Calculated properties

Cu$_2$InAlO$_4$ [P$\bar{6}$m2, No. 187], +1% [0001] uniaxial strain | PBEsol | strain energy: 1.281 meV per atom | axial stress under uniaxial loading (tensile positive): 3.641 GPa
V3GeTe5Se [Fmm2], +1.5% shear strain between [010] and [001] | PET-MAD-S 1.6 (machine-learned potential) | strain energy: 0.820 meV per atom | stress in shear: 0.832 GPa
ordered Na$_{0.8}$Li$_{0.2}$F [R$\bar{3}$m, No. 166], +1% [0001] uniaxial strain | PBEsol | strain energy: 0.270 meV per atom | axial stress under uniaxial loading (tensile positive): 0.804 GPa
InGaSeTe [R3m, No. 160], -3% biaxial strain parallel to (0001), zero out-of-plane strain | SevenNet-0+D3(BJ) (machine-learned potential) | strain energy: 10.79 meV per atom | average in-plane normal stress (+ tensile, − compressive): -2.068 GPa
Ag4FCl3 [P4/mmm], +0.5% biaxial strain in the (110) plane | SevenNet-0 (machine-learned potential) | strain energy: 0.052 meV per atom | average in-plane normal stress (+ tensile, − compressive): 0.076 GPa
TaNb$_7$C$_4$N$_4$ [C2, No. 5], (001)-plane biaxial strain: +2.4% | MACE-MPA-0 (machine-learned potential) | strain energy: 13.38 meV per atom | average in-plane normal stress (+ tensile, − compressive): 7.416 GPa
MgO [Fm-3m], +4.5% biaxial strain in the (111) plane | rigid-ion Morse (force field) | strain energy: 36.95 meV per atom | average in-plane normal stress (+ tensile, − compressive): 12.83 GPa
vanadyl phosphate (VPO$_5$) [C2/m, No. 12], +1.5% shear deformation between [010] and [100] | PET-OMAD-S (machine-learned potential) | strain energy: 0.054 meV per atom | stress in shear: 0.080 GPa